PET-OMAD-S (machine-learned potential) run on T-yttrium orthoniobate, under 5 GPa pressure finished: H − H(P-4m2) = -180.9 meV per atom
r²SCAN run on M'-lutetium orthotantalate (No. 13), under 5 GPa pressure finished: H − H(P-4m2) = -178.9 meV per atom